DFT results

With PET-OMAD-S (machine-learned potential), we obtain for a neutral Bi-on-Cu antisite in cubic CuSnBi in F-43m, #216 (24-atom cell, from the pure elements) a defect formation energy of 1.1 eV.
Calculations on a (1 0 1)-oriented surface of tetragonal Sr5Mg4Zn in P4/mmm, #123 (11.9 Å film) with r2SCAN meta-GGA (remark: doubtful: it includes the strain energy of another functional's geometry) yield a surface energy per unit area of 0.6 J/m^2.